α-quartz SiO<sub>2</sub>, N-Mg pair (N<sub>O</sub>–Mg<sub>Si</sub>), charge -1, spin 1, about C1 symmetry, nucleus: O with 1 Si at 1.56 Å and 1 Mg at 1.86 Å, 2.91 Å from the atom with the most spin
functional: r2SCAN on HSE06 geometries
remark: in a test radical the isotropic part was over 25% off the all-electron value
isotropic part of the ¹⁷O hyperfine tensor: -4.77 MHz
¹⁷O axial hyperfine parameter b with A∥ = a + 2b: -2.40 MHz

monoclinic HfO<sub>2</sub> (space group P2<sub>1</sub>/c, #14), Co at the Hf position, charge -1, spin 2, about C1 symmetry, nucleus: O with 1 Co at 1.92 Å and 2 Hf at 2.04 to 2.12 Å, 1.92 Å from the atom with the most spin
functional: HSE06
isotropic part of the ¹⁷O hyperfine tensor: -19.4 MHz
¹⁷O axial hyperfine parameter b with A∥ = a + 2b: -4.57 MHz
e²qQ/h for ¹⁷O: -2.57 MHz
asymmetry parameter η: 0.38
Voronoi spin population of the atom: 0.188 electrons
s-orbital spin population in the atom's PAW sphere: 0.010 electrons

α-Al<sub>2</sub>O<sub>3</sub>, vacant Al site, charge +1, spin 1, about C1 symmetry, nucleus: O with 1 O at 1.48 Å and 2 Al at 1.99 to 2.10 Å, 2.7 Å from the atom with the most spin
functional: PBEsol on HSE06 geometries
remark: the state is in doubt
isotropic part of the ¹⁷O hyperfine tensor: -5.58 MHz
¹⁷O axial hyperfine parameter b with A∥ = a + 2b: -8.12 MHz
e²qQ/h for ¹⁷O: -19.3 MHz
Voronoi spin population of the atom: 0.097 electrons

InGaZnO<sub>4</sub> (space group P2/m, #10), vacancy-W pair (Va<sub>Ga</sub>–W<sub>In</sub>), Ga and Zn ordered in rows, charge +1, spin 1/2, on the In site with 6 O at a mean 2.19 Å, about C1 symmetry, nucleus: O with 2 Ga at 1.90 to 1.91 Å and 1 Zn at 2.00 Å, 2.61 Å from the atom with the most spin
functional: r2SCAN on HSE06 geometries
remark: not fully relaxed; in a test radical the isotropic part was over 25% off the all-electron value
isotropic part of the ¹⁷O hyperfine tensor: -5.44 MHz
¹⁷O axial hyperfine parameter b with A∥ = a + 2b: -7.33 MHz

rutile TiO<sub>2</sub>, Cu at the Ti position, charge +2, spin 5/2, about C1 symmetry, nucleus: O with 3 Ti at 1.91 to 2.03 Å, 3.51 Å from the atom with the most spin, mean of 2 alike
functional: DD-PBE0 on HSE06 geometries
remark: a lower, rearranged state exists
isotropic part of the ¹⁷O hyperfine tensor: -0.94 MHz
¹⁷O axial hyperfine parameter b with A∥ = a + 2b: -1.13 MHz
Voronoi spin population of the atom: 0.040 electrons